First-principles data

Formula & Symmetry & Case & Functional & Remark & Result \\
\hline
one Hf atom on a free-standing trigonal-prismatic (1H) WS2 monolayer missing one S atom from its upper face & - & - & r²SCAN+rVV10 & this method missed its lab check & E_bind at the most favourable binding site, free-atom reference, positive when bound 6.40 eV; relative energy of the permeation transition state (reference: isolated atom) -0.02 eV; energy at the most stable site relative to bulk Hf 0.28 eV; ΔE_TS for passing through the sheet (ref. bulk Hf) 6.67 eV; ΔE_min (ref. adatom on pristine sheet) -4.24 eV; energy at the through-sheet saddle point with respect to an adatom on the defect-free sheet 2.15 eV \\
one Ti atom on free-standing graphene with a 21.8° tilt boundary of pentagons and heptagons & - & - & RPBE on r²SCAN+rVV10 geometries & the same calculation in r2SCAN+rVV10 missed its lab check & E_bind at the most favourable binding site, free-atom reference, positive when bound 2.15 eV; relative energy of the permeation transition state (reference: isolated atom) 1.88 eV; ΔE_min (ref. adatom on pristine sheet) -1.02 eV; energy at the through-sheet saddle point with respect to an adatom on the defect-free sheet 3.01 eV \\
cubic Cu & Fm-3m, #225 & pair of carbon and oxygen interstitials, supercell: 108 sites, separation: 2.75 Å, shared host neighbors: 2, Cu neighbors: 6 for C, 6 for O & PBEsol on rescaled r²SCAN geometries & not checked against measurements & E_bind (> 0 attractive, < 0 repulsive) -0.131 eV \\
one Ir atom on free-standing single-layer 1H-MoS2 with a lone substitutional Re on one Mo position & - & - & rev-vdW-DF2 on r²SCAN+rVV10 geometries & the same calculation in r2SCAN+rVV10 missed its lab check & E_bind at the most favourable binding site, free-atom reference, positive when bound 4.67 eV; relative energy of the permeation transition state (reference: isolated atom) -1.31 eV; ΔE_min (ref. adatom on pristine sheet) -1.22 eV; energy at the through-sheet saddle point with respect to an adatom on the defect-free sheet 2.15 eV \\